First-principles data

Calculations on an O atom (bonded to 1 In, 1 Ga and 1 Zn at 1.86 to 2.16 Å) in amorphous InGaZnO4 (defect-free, quenched sample 7) with LAK on r2SCAN geometries (remark: such values missed their lab check; a learned potential made the glass; the sign means little, as η is near 1) yield a quadrupole coupling C_Q of ¹⁷O of -4.04 MHz.
Calculations on the surface reaction MoO(NH2)(OH)(ads) → MoO2(NH2)(ads) + H(ads) on the Mo/N-terminated (001) plane of β-Mo2N with r2SCAN+rVV10//rev-vdW-DF2 (remark: this method puts whole depositions too far uphill) yield a reaction energy (each species adsorbed separately) of -0.52 eV.
Calculations on a Sr substitutional on Si in 4H-silicon carbide (4H, Si(k) site, q = -2, defect concentration 1×10²⁰ cm⁻³, free-carrier scattering neglected, directionally averaged) with r2SCAN + T-matrix and Boltzmann transport (remark: this method missed its lab check on dopants that give free carriers; the defect's scattering is probably a little low; may not be converged in the phonon mesh) yield a lattice thermal conductivity at 200 K of 207 W/(m K), a lattice thermal conductivity at 400 K of 113 W/(m K) and a lattice thermal conductivity at 600 K of 82.1 W/(m K).
Calculations on TaN(001)/m-HfO2(001)/TaN(001) stack with an interstitial H (at a depth of 3.3 Å into the electrode from interface 1, 7.5×10¹³ cm⁻²) with PBEsol (remark: one site in one model; includes a wider rearrangement of the stack; only its sign was checked against measurements) yield a shift of the electron barrier (positive if the effective work function rises) of 0.00 eV.
With ωB97M-V//r2SCAN+rVV10, we obtain for the reaction Ru(tmm)(CO)3 → Ru(tmm)(CO)2* + CO (Ru(tmm)(CO)3 = tricarbonyl(trimethylenemethane)ruthenium) on non-crystalline SiO2 with an areal fluorine density of 4.1 atoms nm⁻² (in-plane cell area 1.45 nm²) (remark: not checked against measurements; one patch of a glass that a learned potential made; the slab has a lower form) a reaction energy (from the separated reactants to the adsorbed products) of 0.84 eV, a reaction energy (from the separated reactants to the separated products) of 1.01 eV and a desorption energy of the gaseous product of 0.16 eV.
Calculations on a substrate-free TiO2 film (tetragonal rutile, P42/mnm) with (101) orientation and 6 layers of cations (2×1 slab model with a 50 Å² cross section, 1 H2O added to each of its two faces) with r2SCAN+rVV10 (remark: not checked against measurements; sensitive to the arrangement of H; the k-mesh can miss a band edge) yield an electron affinity (from the bulk band edge, mean of both faces) of 4.22 eV.
With r2SCAN, we obtain for a Ru substitutional on Li in ferroelectric LN a distance from the Ru atom to its nearest neighbour, O (charge +1) of 2.09 Å, a displacement of the Ru atom from the lattice site (charge +1) of 0.33 Å, a distance from the Ru atom to its nearest neighbour, O (charge -1) of 2.03 Å and a displacement of the Ru atom from the lattice site (charge -1) of 1.65 Å.
Calculations on the dissociative (e,2e) reaction of gas-phase TiH3 leading to neutral TiH2 and the H⁺ ion with ωB97M-V//ωB97X-D3(BJ) (remark: not checked against measurements) yield a thermochemical threshold energy at 0 K of 15.98 eV.
Calculations on the gas-phase reaction Ru(Me-amd)2(CO)2 → Ru(Me-amd)2(CO) + CO (Me-amd: N,N'-dimethylacetamidinate) with PBE0-D3(BJ) (remark: the same calculation in ωB97M-V missed its lab check) yield a reaction enthalpy at 298 K of 186.7 kJ/mol and a reaction entropy at 298 K and 1 bar of 176 J/(mol K).
With RPBE//rev-vdW-DF2, we obtain for the reaction Ru(tmm)* → Ru* + tmm* on Ru(0001) (tmm: trimethylenemethane) an activation barrier from the adsorbed reactant of 0.38 eV.
Calculations on a pair made of a N substitutional on O and a H interstitial in monoclinic zirconium oxide (space group P2_1/c) (most stable geometry for each charge state) with r2SCAN (remark: not checked against measurements) yield a relaxation volume (charge 0) of 0.4 Å³, a slope of the formation energy with tensile biaxial strain in the (001) plane (charge 0) of -87 meV/% and a slope of the formation energy with tensile strain under uniaxial stress along [100] (charge 0) of -1 meV/%.
With r2SCAN-D4//ωB97X-D3(BJ), we obtain for the unimolecular decomposition of SnH(CF3)(g) to Sn(CF3)(g) and H(g) (remark: not checked against measurements) a bond dissociation energy at 0 K of 2.53 eV.
With RPBE//rev-vdW-DF2, we obtain for an adsorbed layer of carbon atoms on the N termination of epsilon-TaN(10-11) (slab cell with a surface area of 1.12 nm²) (remark: not checked against measurements) a mean formation energy per adsorbate (0.9 per nm², against CH4(g) and H2(g)) of 1.99 eV and a mean formation energy per adsorbate (3.6 per nm², against CH4(g) and H2(g)) of 2.14 eV.
With r2SCAN+rVV10, we obtain for an unsupported (10-10) nanosheet of 6 cation layers taken from the wurtzite polymorph of ZnO (P6_3mc) (2×1 slab model with a 34 Å² cross section, 2 H2O added to each of its two faces) (remark: not checked against measurements) a surface stress along the cell's 6.46 Å edge (positive if tensile) of 0.91 N/m, a surface stress perpendicular to the cell's 6.46 Å edge (positive if tensile) of 1.45 N/m and a magnitude of the shear surface stress along the cell's 6.46 Å edge of 0.00 N/m.
With ωB97M-V//ωB97X-D3(BJ), we obtain for gaseous Fe(CO)3(NCMe) (name: (acetonitrile)tricarbonyliron) a Fe 3d share of the orbital emptied by vertical ionization of 59 %, a C 2p share of the orbital emptied by vertical ionization of 20 %, a O 2p share of the orbital emptied by vertical ionization of 15 % and a root-mean-square radius of the orbital emptied by vertical ionization of 1.6 Å.
With DD-RSH-CAM, we obtain for an As substitutional on O in hafnium dioxide (space group P4_2/nmc) (remark: an unsure finite-size correction; this method missed its lab check) a transition level above valence band (+7/+5) of 4.05 eV and a transition level below conduction band (+7/+5) of 3.27 eV.
Calculations on an O atom (bonded to 1 Ga and 2 Zn at 1.78 to 1.97 Å) in amorphous indium gallium zinc oxide with an atomic ratio of In:Ga:Zn = 4:2:3 (quenched structure 5, no defects) with r2SCAN with semicore states (remark: such values missed their lab check; a learned potential made the glass; the sign means little, as η is near 1) yield a quadrupole coupling C_Q of ¹⁷O of 3.89 MHz.
With HSE06 ΔSCF on r2SCAN+rVV10 geometries, we obtain for a Si atom (in H8NSi3; bonded to 3 H and N; Si-N 1.75 Å) of reacted trisilylamine (split into H8NSi3 (on Si) and H (on Si)) on bare Si(100), with buckled dimers (p(2×2)) (coverage 0.85 per nm²) (remark: its lab check passed, but had no case like this; other products may be lower) a core-level Si 2p3/2 binding energy (from the vacuum level of the adsorbate-free surface, calibrated to one measured line) of 106.66 eV and a core-level Si 2p3/2 binding-energy shift (relative to the substrate's own line) of 2.37 eV.
Calculations on TaB (space group Cmcm) (r2SCAN structure, axes c < a < b) with r2SCAN + Boltzmann transport with a constant relaxation time (remark: this method missed its lab check on Hall coefficients for a constant mean free path) yield an ordinary weak-field Hall coefficient at 295 K (negative if electron-like) (field along a) of -5.30 ×10⁻¹⁰ m³/C, an ordinary weak-field Hall coefficient at 295 K (negative if electron-like) (field along b) of -4.72 ×10⁻¹⁰ m³/C, an ordinary weak-field Hall coefficient at 295 K (negative if electron-like) (field along c) of -9.60 ×10⁻¹⁰ m³/C and an ordinary weak-field Hall coefficient at 295 K (negative if electron-like) (averaged over directions) of -6.54 ×10⁻¹⁰ m³/C.
Calculations on an In atom (neighbours O at 2.06, 2.07, 2.10, 2.10 and 2.42 Å; nearest metal Ga at 3.02 Å; 3.28 Å from the defect) at interstitial H (charge +1; as a hydroxyl; nearest metals In at 2.7 Å, In at 2.7 Å, In at 2.7 Å, Ga at 3.0 Å and In at 3.3 Å) in In-Ga-O in the amorphous phase (In:Ga at. ratio 1:1) with LAK on r2SCAN geometries (remark: such values missed their lab check, which had only other elements; a learned potential made the glass) yield a quadrupole coupling C_Q of ¹¹⁵In of -197 MHz and a field-gradient asymmetry η of 0.48.
Calculations on an isolated pair of neutral Nb and Sn atoms (lowest electronic state found, spin-unrestricted) with scalar-relativistic r2SCAN yield an expectation value of S² (0.8 Å apart) of 0.77, an expectation value of S² (0.9 Å apart) of 0.77, an expectation value of S² (1 Å apart) of 0.77, an expectation value of S² (1.1 Å apart) of 0.75, an expectation value of S² (1.2 Å apart) of 0.76 and an expectation value of S² (1.3 Å apart) of 3.79.
With HSE06, we obtain for N_O in amorphous Ga-Zn oxide (Ga:Zn = 1:5) (on O site, pre-defect bond distances 1.82 Å to Ga and 1.94/2.07/2.11 Å to Zn) (remark: a learned potential made the glass; not checked against measurements, and a related check on crystals missed; a single hole may be bound too weakly; one site in one model; includes a lasting rearrangement of the glass) an effective correlation energy U of -0.47 eV.
With r2SCAN+rVV10, we obtain for rock salt Al0.83Sc0.17N with La on 8.33% of the cation sites (stress-free, one quasi-random Al36Sc8La4N48 cell) an effective coordination number of Al of 5.2, a mean bond length of Al of 2.033 Å, an effective coordination number of Sc of 5.6, a mean bond length of Sc of 2.183 Å, an effective coordination number of La of 5.8 and a mean bond length of La of 2.396 Å.
With PBEsol on HSE06 geometries, we obtain for a missing Hf atom in zircon-type hafnium orthosilicate (charge state -1, total spin 1/2, approximate point group C1) (remark: this charge is never the stable one) a net spin on all the Hf atoms of -0.01 electrons, a net spin on all the O atoms of 1.02 electrons and a net spin on all the Si atoms of -0.01 electrons.
Calculations on a free pair of neutral beryllium and oxygen atoms (minimum-energy electronic state among those found) with scalar-relativistic r2SCAN yield an energy of the next electron configuration found above the lowest (0.07 Å apart) of 0.97 eV, an energy of the next electron configuration found above the lowest (0.1 Å apart) of 0.40 eV, an energy of the next electron configuration found above the lowest (0.15 Å apart) of 0.06 eV, an energy of the next electron configuration found above the lowest (0.6 Å apart) of 0.10 eV and an energy of the next electron configuration found above the lowest (0.7 Å apart) of 0.41 eV.
With HSE06, we obtain for near-interface V_O in a HfO2/SiO2/Si(001) heterostructure (0.5 Å into the amorphous SiO2 from interface 2, the first interface of SiO2 with HfO2, at a site bonded to 2 Hf + 1 Si) (remark: one site in one model; one charge is only metastable; the defect moves or rebonds away from this site; a nearby site is lower; a lower state of another sort isn't counted; this method missed its lab check) a transition level above valence band of Si (+2/+1) of 1.63 eV, a transition level below conduction band of Si (+2/+1) of -0.51 eV, a transition level above valence band of amorphous SiO2 (+2/+1) of 5.17 eV, a transition level below conduction band of amorphous SiO2 (+2/+1) of 2.30 eV, a transition level above valence band of amorphous HfO2 (+2/+1) of 4.83 eV and a transition level below conduction band of amorphous HfO2 (+2/+1) of 0.72 eV.
With transition-state theory on optB88-vdW//r2SCAN+rVV10 (no better than guessing on published processes), we obtain for the initial uptake of tricarbonyl(trimethylenemethane)ruthenium after the inhibitor acetylacetone (enol) (100 Pa; a layer with a one-molecule gap in each cell wherever it stays) on bare Co(0001) versus amorphous SiO2 with 4.1 OH per nm² (precursor at 10 Pa) (remark: r2SCAN+rVV10 missed its lab check on sticking probabilities; first steps on ideal surfaces, not a film's selectivity; one patch of a glass that a learned potential made; the limits are for a further step that takes 1 s or no time; the reference surface relaxed to a lower form; the slab has a lower form; this approach missed its lab check on selectivity; uptake on Co(0001) may be too high) a lower limit of log10 of the uptake rate on Co(0001) over that on SiO2 (250 °C) of 4.7, a lower limit of log10 of the uptake rate on Co(0001) over that on SiO2 (350 °C) of 4.8, a upper limit of log10 of the uptake rate on Co(0001) over that on SiO2 (250 °C) of 6.9 and a upper limit of log10 of the uptake rate on Co(0001) over that on SiO2 (350 °C) of 8.7.
With r2SCAN with HSE06 band edges, we obtain for an O substitutional on N in beta-silicon nitride (2c Wyckoff site, 3 Si neighbors, mean distance 1.73 Å) (remark: the host's gap may be too narrow; this method missed its lab check) a transition level above valence band (+1/-1) of 4.00 eV and a transition level below conduction band (+1/-1) of 1.77 eV.
With r2SCAN, we obtain for a Ga atom (bonded to 4 O; 3.49 Å from the defect) at an O vacancy holding one H (charge +1; as H on metal; the missing O was bonded to 2 Ga and 2 Zn; nearest metals Ga at 1.8 Å, Ga at 2.3 Å, Zn at 2.3 Å, Zn at 2.5 Å and Zn at 3.2 Å) in amorphous indium gallium zinc oxide with an atomic ratio of In:Ga:Zn = 1:3:6 (remark: not checked against measurements; a learned potential made the glass; without the cell's charged background, about 0.2 eV higher per unit of positive charge; with the core hole its sign may differ) an initial-state Ga 1s binding-energy shift (relative to its element's mean in the defect-free film) of 0.31 eV and an initial-state Ga 1s binding-energy shift (relative to the same atom without the defect) of -0.11 eV.
With B2GP-PLYP-D3(BJ)//ωB97X-D3(BJ), we obtain for gaseous Ga(SiMe3)Cl2 (name: dichloro(trimethylsilyl)gallium) (remark: not checked against measurements) a vertical ionization energy of 9.57 eV, an adiabatic ionization energy of 8.77 eV, a vertical electron affinity of 0.20 eV, an adiabatic electron affinity of 1.14 eV and an anion vertical detachment energy of 2.18 eV.
With a mean-field microkinetic model on rev-vdW-DF2 (worse than guessing on published processes), we obtain for thermal ALD of Ir on Ir(111) from Ir(EtCp)(cod), then H2O2 (doses: 10 Pa for 2 s then 100 Pa for 10 s, with 5 s purges, cod: 1,5-cyclooctadiene) (remark: this model missed its lab check; the model has no sink for the precursor's carbon, so any that stays limits growth; self-limited growth) a net Ir growth per cycle (300 °C) of 0.40 atoms/nm².
With a collision-limit estimate on PBE0-D3(BJ), we obtain for the gas-phase reaction InMe(NMe2)2 → In(NMe2)2 + Me (remark: not checked against measurements) a log10 of an upper bound on the high-pressure rate constant in s⁻¹ (200 °C) of -9.6, a log10 of an upper bound on the high-pressure rate constant in s⁻¹ (300 °C) of -4.8 and a log10 of an upper bound on the high-pressure rate constant in s⁻¹ (400 °C) of -1.4.